Simulation summary

We ran SCAN+rVV10 on Sb2SnSe5 (P1) (-2.4% biaxial strain parallel to (001)) and found that its theoretical smallest direct gap is 1.506 eV.
When NbNiAl (F-43m) is calculated with DFT (PBEsol) (remark: without LO-TO splitting), the highest zone-center phonon is 329 cm-1.
When YSc5C4 (C2/m) is calculated with DFT (PBEsol), the theoretical band gap is 0.00 eV.
When YScInN3 (P3m1) is calculated with DFT (PBEsol), the elastic constant C33 is 344.1 GPa, the elastic constant C44 is 88.19 GPa, the Poisson's ratio (Hill average) is 0.261, the longitudinal speed of sound in a polycrystal is 7.144 km/s, the transverse speed of sound in a polycrystal is 4.061 km/s and the elastic Debye temperature is 577.2 K.
We ran DFT (r2SCAN) on CaCoPH (R-3m) and found that its density of states within about 0.2 eV of the Fermi level is 0.686 states/eV per atom.
We ran PET-OMat-S+D3(BJ) (machine-learned potential) on 1T-HfSe2 (P-3m1) (at 3 GPa) (remark: without LO-TO splitting) and found that its highest zone-center phonon is 229 cm-1.
We ran HISS on As2OSe2 (P21) and found that its theoretical band gap is 1.40 eV.
We ran PET-MAD-S 1.6 (machine-learned potential) on Ga4AlN2P3 (R3m) (remark: without LO-TO splitting) and found that its highest zone-center phonon is 710 cm-1.